r2SCAN+D4 predicts that Hf2GeTe2 (R-3m) has a shear modulus of 26 GPa and a Young's modulus of 64 GPa.

r²SCAN gives Ga₃Ni₂Co (P-3m1, No. 164) a shear modulus of 62 GPa and a Young's modulus of 165 GPa.

r2SCAN+rVV10 gives V₈Al₆NiMgO₃₂ (R3, No. 146) a shear modulus of 44 GPa and a Young's modulus of 106 GPa.

r2SCAN+rVV10 predicts that MoW₃Sn₄Ti₆O₃₂ (P1, No. 1) has a shear modulus of 79 GPa and a Young's modulus of 202 GPa.

r²SCAN predicts that β-SiB₃ has a shear modulus of 139 GPa and a Young's modulus of 325 GPa.

r²SCAN gives Pd₆HfTh (P6₃/mmc, No. 194) a shear modulus of 66 GPa and a Young's modulus of 175 GPa.

In experiments on TiO2 (phase not stated), the shear modulus is 111 GPa and the Young's modulus is 290 GPa (ceramic). r²SCAN gives TiO₂ (Fmm2, No. 42) a shear modulus of 66 GPa and a Young's modulus of 179 GPa.

r²SCAN gives Fe₉AcSi₄ (I4/mcm, No. 140) a shear modulus of 66 GPa and a Young's modulus of 166 GPa.

r2SCAN+rVV10 gives Ca₄SiTe₂ (I-42d, No. 122) a shear modulus of 25 GPa and a Young's modulus of 63 GPa.

r²SCAN predicts that Fe₃MnBAs₂ (P4₂/m, No. 84) has a shear modulus of 64 GPa and a Young's modulus of 162 GPa.

r2SCAN+rVV10 gives BaCu (P63/mmc) a shear modulus of 7.4 GPa and a Young's modulus of 19.6 GPa.

r2SCAN+rVV10 gives BeAg₂SiS₄ (Pc, No. 7) a shear modulus of 24 GPa and a Young's modulus of 65 GPa.

r²SCAN predicts that ZrNb2Bi (P4/nmm) has a shear modulus of 17 GPa and a Young's modulus of 47 GPa.

r²SCAN predicts that Ti₃GaTl₉O₁₂ (Pm, No. 6) has a shear modulus of 12 GPa and a Young's modulus of 31 GPa.

r2SCAN+U gives Ca10NiCr9O40 (I-4m2) a shear modulus of 30 GPa and a Young's modulus of 80 GPa.

r2SCAN+U predicts that FeAsO₃ (P2₁/c, No. 14) has a shear modulus of 18 GPa and a Young's modulus of 42 GPa.

r²SCAN predicts that BePdCl6 (P1) has a shear modulus of 5 GPa and a Young's modulus of 11 GPa.

r2SCAN+rVV10 gives V₃In₂Cl₈ (R-3m, No. 166) a shear modulus of 8 GPa and a Young's modulus of 21 GPa.

r²SCAN gives Rh₂RaP₄ (I4/mmm, No. 139) a shear modulus of 55 GPa and a Young's modulus of 142 GPa.

r²SCAN predicts that Mg2Ti3Pd23 (R-3m) has a shear modulus of 65 GPa and a Young's modulus of 173 GPa.

r²SCAN predicts that Zr4Si5Se (Cmcm) has a shear modulus of 88 GPa and a Young's modulus of 215 GPa.

r²SCAN predicts that Ti3TaNi12 (Im-3m) has a shear modulus of 87 GPa and a Young's modulus of 231 GPa.

r²SCAN predicts that Zr₄GaP₂Te₄ (P2/m, No. 10) has a shear modulus of 36 GPa and a Young's modulus of 84 GPa.

r2SCAN+U predicts that Cr₈Al₇YSb₈O₄₈ (Cmm2, No. 35) has a shear modulus of 107 GPa and a Young's modulus of 278 GPa.

r²SCAN predicts that Ce2HfN3 (P-3m1) has a shear modulus of 114 GPa and a Young's modulus of 279 GPa.

r²SCAN predicts that ZrHgO₃ (R-3c, No. 167) has a shear modulus of 70 GPa and a Young's modulus of 185 GPa.

r2SCAN+rVV10 predicts that AgBS₂ (I-42d, No. 122) has a shear modulus of 22 GPa and a Young's modulus of 61 GPa.

r²SCAN predicts that ZrGaF₇ (P2₁, No. 4) has a shear modulus of 58 GPa and a Young's modulus of 137 GPa.

r²SCAN gives HfIn₂O₅ (Pnma, No. 62) a shear modulus of 64 GPa and a Young's modulus of 168 GPa.

r²SCAN predicts that Zn₃LaAs₃ (R-3, No. 148) has a shear modulus of 36 GPa and a Young's modulus of 91 GPa.

r²SCAN gives HfRb₂F₆ (P-3m1, No. 164) a shear modulus of 15 GPa and a Young's modulus of 38 GPa.

r2SCAN+rVV10 predicts that Hf₂ScCd₂NaS₈ (P222₁, No. 17) has a shear modulus of 23 GPa and a Young's modulus of 61 GPa.